VWO₄ (P2/c, #13)
functional: DFT-PBEsol
magnetization M: 0.5 Bohr magnetons per atom